A silver interstitial in dipalladium silicide [No. 189] was studied in r2SCAN, where its Bader charge of Ag equals -0.05 e, its magnetic moment of Ag equals 0 μB, its relaxation volume equals 20.1 Å³, its shortest Ag-Si distance equals 2.55 Å and its shortest Ag-Pd distance equals 2.61 Å.